Calculated properties

rev-vdW-DF2 predicts that the reaction Sc(CH3NCH2)(N(CH3)2)2* → Sc(N(CH3)2)2* + CH3NCH2* on Al/Sc-terminated Al3Sc(111) has a Sc-N bond length in the transition state (breaking bond) of 3.30 Å, a rigid-slab imaginary frequency at the first-order saddle point, given as a positive number of 90 1/cm, a net QTAIM charge on the adsorbate in the transition state of -1.12 e and a ΔE_ZPE‡ for the forward reaction of -0.01 eV.